Simulation summary

Q: What does DFT-r2SCAN give for Ga₂SSe₂ (C2/m, #12)?
A: The directional harmonic mean hole mass ⟨1/mh*⟩⁻¹ is 0.536 mₑ.

Q: What does DFT-PBEsol give for IrNaS₂ (P3̄m1, #164)?
A: The Debye characteristic temperature from elastic data is 316.1 K.

Task: estimate the DFT-r2SCAN result for RhBa₄P (C2/m, #12) (biaxially strained by +0.8% in the (001) plane).
Answer: volume per atom 48.8 Å³ per atom

Task: estimate the SevenNet-l3i5 (machine-learned potential) result for TlZnN₃O₆ (R3, #146).
Answer: elastic modulus C44 7.25 GPa, Poisson's ratio (Hill) 0.327, isotropic aggregate VP 3.042 km s⁻¹, speed of sound (shear waves, polycrystal) 1.543 km s⁻¹ and Debye characteristic temperature from elastic data 216.2 K